wurtzite SnC (P6_3mc, No. 186), +1.5% biaxial strain in the (0001) plane, other dimensions held by PBEsol => average electron effective mass 0.08 m₀
RbNaO8Cl2 (R3m) by PBE+D3(BJ) => average electron effective mass 0.64 m₀
HgNCl (P2_1/c, No. 14), at 4 GPa by PBE => average electron effective mass 0.45 m₀
ScTaO4 (Cmmm, No. 65) by r2SCAN (remark: doubtful) => average electron effective mass 0.86 m₀
Zn2MgBr6 (P-3m1, No. 164) by WC (remark: doubtful: it relaxed to a cell whose proportions differ from the given one's by over 8%) => average electron effective mass 0.24 m₀
BiSbO4 (P2_1/c, No. 14) by PBE+D3(BJ) => average electron effective mass 0.51 m₀
SnGeSi2O8 (P2/m) by r2SCAN => average electron effective mass 0.30 m₀
Na3Bi (Fm-3m, No. 225), at 2 GPa by r2SCAN => average electron effective mass 0.05 m₀
Cd2HgZnS4 (P3m1, No. 156) by PBE => average electron effective mass 0.10 m₀
InSbNAs (R3m, No. 160) by PBE (remark: doubtful: the gap is so narrow that the bands may be inverted) => average electron effective mass 0.07 m₀
Bi2Se3 (Pnma, No. 62) by PBE => average electron effective mass 0.27 m₀ [experiment: Bi2Se3 (R-3m): electron mass 0.16 m_e (density-of-states, from transport, extrapolated to band edge)]
GeSi6C7 (R3m, No. 160), on the lattice of SnSi6C7 by GFN1-xTB (tight binding) => average electron effective mass 0.53 m₀
monoclinic ZrO2 (P21/c), -0.75% biaxial strain in the (010) plane by WC => average electron effective mass 1.22 m₀
Ta2O5 (Pmmn, No. 59), +0.75% uniaxial strain along [001] by PBEsol => average electron effective mass 0.45 m₀
cubic perovskite CsCdF3 (Pm-3m) by PW91 => average electron effective mass 0.41 m₀
CaGeCl4 (P4/nmm, No. 129) by rev-vdW-DF2 => average electron effective mass 0.67 m₀
GeCrTe3, two-dimensional structure, +3.6% biaxial strain in its plane by PBE => average electron effective mass 0.61 m₀
Zn4SeTe3 (Pmm2) by PBEsol => average electron effective mass 0.08 m₀
Ag6STeBr2 (C2, No. 5) by PBE => average electron effective mass 0.11 m₀
LaLuAl2O6 (P4/mmm), at 3 GPa by rSCAN => average electron effective mass 0.53 m₀
SbFeO3 (P4mm, No. 99) by rev-vdW-DF2 => average electron effective mass 1.89 m₀
Ge2HfSnO6 (P4/m, No. 83) by PBE => average electron effective mass 0.36 m₀
SrPbAsBr (Pmm2), at 1.5 GPa by GLLB-SC (remark: doubtful) => average electron effective mass 0.91 m₀
GeC7 (P-43m, No. 215) by PBE => average electron effective mass 0.43 m₀